Calculations on an O atom (bonded to 1 In, 1 Ga and 1 Zn; 3.31 Å from the defect) at interstitial H (charge +1; as a hydroxyl; nearest metals Zn at 2.4 Å, In at 2.6 Å, In at 2.9 Å, In at 3.1 Å and Ga at 3.2 Å) in amorphous InGaZnO4 of low density (5.24 g/cm³) with r2SCAN (remark: such values missed their lab check; a learned potential made the glass) yield a ¹⁷O NMR quadrupolar coupling parameter C_Q of 5.02 MHz and a quadrupolar asymmetry of 0.25.